Q: What does r²SCAN give for TiMg2Sc2 (I4/mmm)?
A: The main component V_zz of the EFG tensor at Sc is -0.29 ×10²¹ V/m², the electric field gradient asymmetry η at the scandium nucleus is 0.04, the absolute value of eQV_zz/h at the scandium nucleus is 1.56 MHz, the position of the highest-frequency peak in the scandium NQR spectrum is 0.335 MHz, the main component V_zz of the EFG tensor at Mg is -0.02 ×10²¹ V/m² and the main component V_zz of the EFG tensor at Ti is 1.29 ×10²¹ V/m².

Task: estimate the r²SCAN result for Sn4Li5Na2 (R-3m).
Answer: interband ε_2 averaged over 800–2500 nm 14

Task: estimate the r²SCAN result for MoNb2Ta (I4/mmm).
Answer: formation enthalpy -0.08 eV/atom

Q: What does r²SCAN give for švenekite (CaH4As2O8)?
A: The elastic tensor component C45 is 5.4 GPa, the elastic tensor component C46 is 6.0 GPa and the elastic tensor component C56 is -5.3 GPa.